Computed values

Ga2Al3P2As3 (space group Cm, #8) by PBEsol → average nearest-neighbor distance at the 4-coordinate Al site 2.419 Å
AlIn3P2Sb2 (space group Pm, #6) by r2SCAN → average nearest-neighbor distance at the 4-coordinate Al site 2.560 Å
Al2SSeTe (space group Cm, #8) by HSE06 → average nearest-neighbor distance at the 4-coordinate Al site 2.440 Å
Al2TeSe4 (space group C2/m, #12) by HSE06+D3 → average nearest-neighbor distance at the 4-coordinate Al site 2.417 Å
AgAuAl2O4 (space group C2) by r2SCAN+D3(BJ) → average nearest-neighbor distance at the 4-coordinate Al site 1.775 Å
Al2Ge2Te7 (space group C2/m, #12) by PBEsol → average nearest-neighbor distance at the 4-coordinate Al site 2.788 Å
AlCuMgTe3 (space group Cm, #8) by HSE06 → average nearest-neighbor distance at the 4-coordinate Al site 2.645 Å
Al7P2As3Sb2 (space group Cm, #8) by r2SCAN → average nearest-neighbor distance at the 4-coordinate Al site 2.497 Å